Crystal & Space group & Theory & Remark & ω$_{max}$(Γ) [1/cm] \\
\hline
CsK$_{2}$RbAu$_{2}$P$_{2}$ & Pm & DFT (r2SCAN) & without LO-TO splitting & 307 \\